Calculated properties

r²SCAN on HSE06 geometries predicts that Re on the Ga site (Re<sub>Ga</sub>) in wurtzite GaN in P6<sub>3</sub>mc (charge +2, spin 1, about C3v symmetry, nucleus: Re with 4 N at 1.91 to 1.94 Å, part of the defect and with the most spin) (remark: transition-metal guests' couplings missed their lab check; the orbital term is left out, and may be large) has an anisotropic ¹⁸⁷Re hyperfine constant b (A∥ = a + 2b) of 20.3 MHz.